DFT results

Calculations on a neutral F self-interstitial (Fᵢ) in GaSnCsF₆ (space group P1, #1) (27-atom host supercell, chemical potentials taken from the elemental phases) with PBEsol yield a defect formation energy of -1.83 eV.

With HSE06, we obtain for Cl substituting for C in AlNbCN (space group P3m1) (1 in 9) a substitution energy of -0.54 eV.

With mBEEF, we obtain for a Ge-for-Al substitution (GeAl) (site 1 of 2) in Al₂Ga₃BAs₆ (space group P3m1, #156) (on 1 of 6 sublattice sites) (remark: doubtful: it includes the strain energy of another functional's geometry) a substitution energy of 2.07 eV.

Calculations on a slab cut parallel to the (0001) plane of Ni₃Ta (~13 Å thick) with LDA yield a density of electronic states g(E) within roughly 0.2 eV on either side of the Fermi level of 0.436 states/eV per atom.

With r²SCAN+D3(BJ)-ATM, we obtain for Pt₃Se₄Te₂ (space group Cm, #8) a computed VBM–CBM gap of 0.00 eV.

With HSE06, we obtain for a (10-10)-oriented LiF₂H surface (space group R-3m, #166) (film thickness 4.3 Å) an ionisation energy of 9.11 eV.

With HSE03, we obtain for Nb₄Ta₃Zr (space group P4/mmm, #123) a density of electronic states g(E) within roughly 0.4 eV on either side of the Fermi level of 1.324 states/eV per atom.

With SevenNet-0 (machine-learned potential), we obtain for BaPbMgF6 (space group Cmcm) a mean atomic volume of 15.0 A^3/atom.

With r2SCAN, we obtain for Rb₄SeTe (space group R-3m, #166) an electron effective mass m* of 0.32 m₀.

Calculations on a B-for-C substitution (BC) in Zn₂Ru₂LaC (space group P4/mmm, #123) (on 1 of 4 sublattice sites) with r2SCAN yield a substitution energy of -0.49 eV.

Calculations on a B-for-Al substitution (BAl) in Al₂Ga₃InP₆ (space group C222, #21) (on 1 of 4 sublattice sites) with r2SCAN yield an a-axis length of 5.460 angstrom, a unit cell dimension b of 16.38 angstrom, a c-axis lattice parameter of 5.461 angstrom, a doped-site bond distance d_avg, averaged over the 4 nearest neighbours of 2.088 angstrom and a volumetric strain based on volume per atom of -3.990 %.

With r2SCAN, we obtain for a neutral Si self-interstitial (Siᵢ) in Zn₄CaSi₃ (space group P4/mmm, #123) (32 atoms per supercell) a maximum displacement of a host atom from its unrelaxed position of 0.332 angstrom.

Calculations on Pd8AuIn2 (space group C2/m) with PBEsol (remark: without LO-TO splitting) yield a highest-frequency Γ mode without LO–TO splitting of 205 cm^-1.

Calculations on CuZrSiAs (space group P4/nmm, #129) with PBEsol yield a mean atomic volume of 15.8 A^3/atom.

With optB88-vdW, we obtain for Ba substituting for La in La2AuIn8 (space group P4/mmm) (1 in 8) a density of electronic states g(E) within roughly 0.4 eV on either side of the Fermi level of 0.449 states/eV per atom.

With PBEsol, we obtain for the (11-20) surface of CaZnPH (space group P63mc) (4.0 Å film) an electron affinity χ of 2.63 eV.

Calculations on a (100)-oriented IrSiTe surface (space group P2₁/c, #14) (film thickness 11.5 Å) with r2SCAN yield a computed min. direct gap of 0.661 eV.

With r²SCAN+SOC, we obtain for a neutral missing Sb atom (VSb) (4-fold site) in Pt₂BaSb₂ (space group C2/m, #12) (40 atoms per supercell) a density of electronic states g(E) within roughly 0.4 eV on either side of the Fermi level of 0.464 states/eV per atom.

Calculations on the (11-20) surface of Ca2Zn2SiGe (space group P-6m2) (8.4 Å film) with HSE06 yield a computed min. direct gap of 0.710 eV.

Calculations on a (110)-oriented AuPd₂Fe surface (space group P4/mmm, #123) (film thickness 3.9 Å) with rMS-RPBEl yield a net spin moment of 1.02 Bohr magnetons per atom.

Calculations on a (100)-oriented VUC₂ surface (space group Pnma, #62) (film thickness 5.5 Å) with PBEsol yield an E_vac − EF of 3.56 eV.

With PBEsol, we obtain for the (100) surface of MgInAl (space group P4/nmm) (9.3 Å film) a computed VBM–CBM gap of 0.00 eV.

With r²SCAN+SOC, we obtain for a neutral Sc-on-Ru antisite in Sc3Ru2Ni (space group P4/mmm) (24-atom cell) (remark: doubtful) a density of electronic states g(E) within roughly 0.4 eV on either side of the Fermi level of 0.468 states/eV per atom.

Calculations on a Sn-for-Al substitution (SnAl) (11-fold site) in δ-Ni₂Al₃ (space group P-3m1, #164) (on 1 of 18 sublattice sites) with HSE06 yield a substitution energy of 0.60 eV.